| Crystal | Case | Theory | Remark | Result |
|---|---|---|---|---|
| AlN(0001) with 75% F coverage relative to the top-layer Al sites | surface Al atom (bonded to 3 N, and to Cl of the adsorbate; 1.8 Å below the adsorbate-free surface's top heavy atom; one of 2 alike) beside intact adsorbed SiH2Cl2, surface coverage 1.00 nm⁻² | HSE06 ΔSCF on r2SCAN+rVV10 geometries | its lab check passed, but had no case like this; the slab has an unscreened polarization field; the slab's own field lowers the top's lines by roughly 0.55 eV against the substrate's; its calibration, in a metal, may not carry over; at best metastable, as a reacted form is lower; a bond of the surface opens | binding energy E_b of the aluminum 2p3/2 level with respect to the vacuum level of the surface without adsorbates (calibrated to one measured line) 80.46 eV |
| bare Al(111) slab | surface Al atom (bonded to 6 Al, and to 2 O of the adsorbate; 0.4 Å above the adsorbate-free surface's top heavy atom) beside reacted H2O2 (split into H2O (on Al) and O (on Al)), surface coverage 0.91 nm⁻² | r2SCAN ΔSCF on r2SCAN+rVV10 geometries | its lab check passed, but had no case like this; other products may be lower | binding energy of the Al 2p3/2 photoemission line (zero at the Fermi level, calibrated using one measured line) 73.67 eV; ΔBE(Al 2p3/2) vs. the substrate peak 1.02 eV; Al 2p3/2 initial-state shift vs. the substrate line 0.80 eV; final-state component of the Al 2p3/2 CLS (referenced to the substrate line) 0.22 eV |
| Al2O3(0001) (α phase, clean surface) | surface Al atom (bonded to 3 O, and to F of the adsorbate; 0.3 Å above the adsorbate-free surface's top heavy atom; one of 3 alike) beside intact adsorbed TaF5, surface coverage 0.73 nm⁻² | HSE06 ΔSCF on r2SCAN+rVV10 geometries | its lab check passed, but had no case like this; its calibration, in a metal, may not carry over | binding energy E_b of the aluminum 2p3/2 level with respect to the vacuum level of the surface without adsorbates (calibrated to one measured line) 79.25 eV |
| bare Co(0001) slab | Al atom (in CH3Al; bonded to C, and to 3 Co of the surface) of reacted AlMeCl2 (split into CH3Al (on Co) and 2 × Cl (on Co)), surface coverage 1.19 nm⁻² | r2SCAN ΔSCF on r2SCAN+rVV10 geometries | its lab check passed, but had no case like this; its calibration, in a metal, may not carry over; other products may be lower | binding energy of the Al 2p3/2 photoemission line (zero at the Fermi level, calibrated using one measured line) 72.50 eV |
| (-111)-oriented monoclinic HfO2 with a hydroxylated surface holding 2.3 terminal OH, 2.3 bridged OH and 2.3 H2O per square nanometre | Al atom (in C2H6Al; bonded to 2 C, and to 2 O of the surface) of the adsorbed product of the step O-H* + AlMe3 → O-AlMe2* + CH4, surface coverage 0.76 nm⁻² | HSE06 ΔSCF on r2SCAN+rVV10 geometries | its lab check passed, but had no case like this; its calibration, in a metal, may not carry over; the product may have lower forms | binding energy E_b of the aluminum 2p3/2 level with respect to the vacuum level of the surface without adsorbates (calibrated to one measured line) 77.79 eV |